Computed values

Ti3NbCN3 [R3m]; PET-OMat-S (machine-learned potential); elastic constant C$_{44}$: 164.4 GPa; VRH Poisson's ratio: 0.261
trigonal NiZnInBi [P3m1]; MACE-MPA-0 (machine-learned potential); elastic constant C$_{44}$: 27.52 GPa; VRH Poisson's ratio: 0.309; v$_{L}$ (polycrystal): 3.198 km s⁻¹; isotropic aggregate V$_{S}$: 1.682 km s⁻¹; Debye characteristic temperature from elastic data: 203.1 K